First-principles data

orthorhombic Ba3SbAs (space group Pnma) / DD-r2SCANH with spin-orbit coupling / DD-r2SCANH minimum direct gap minus fundamental gap 0.00 eV
orthorhombic YPO4 (space group Cmcm) / DD-r2SCANH with spin-orbit coupling / DD-r2SCANH minimum direct gap minus fundamental gap 0.18 eV
orthorhombic Sc2Zr2O7 (space group Amm2) / DD-r2SCANH with spin-orbit coupling / DD-r2SCANH minimum direct gap minus fundamental gap 0.22 eV
orthorhombic CuScSnS3 (space group Cmc2_1) / DD-r2SCANH with spin-orbit coupling / DD-r2SCANH minimum direct gap minus fundamental gap 0.20 eV
orthorhombic Mg2NbN3 (space group Cmme) / DD-r2SCANH with spin-orbit coupling / DD-r2SCANH minimum direct gap minus fundamental gap 0.00 eV
orthorhombic Al2O3 (space group Cmc2_1) / DD-r2SCANH / DD-r2SCANH minimum direct gap minus fundamental gap 0.00 eV
monoclinic Cs5Ge2TeS6 (space group C2/m) / DD-r2SCANH with spin-orbit coupling / DD-r2SCANH minimum direct gap minus fundamental gap 0.25 eV
orthorhombic Ag3VO4 (space group Pnma) / DD-r2SCANH with spin-orbit coupling / DD-r2SCANH minimum direct gap minus fundamental gap 0.07 eV
rhombohedral Bi2O3 (space group R-3c) / DD-r2SCANH with spin-orbit coupling / DD-r2SCANH minimum direct gap minus fundamental gap 0.46 eV
cubic AlF3 / DD-r2SCANH / DD-r2SCANH minimum direct gap minus fundamental gap 0.79 eV
monoclinic LuZrO3F (space group P2_1) / DD-r2SCANH with spin-orbit coupling / DD-r2SCANH minimum direct gap minus fundamental gap 0.03 eV
cubic Ca2Sb2O7 (space group Fd-3m) / DD-r2SCANH with spin-orbit coupling / DD-r2SCANH minimum direct gap minus fundamental gap 0.00 eV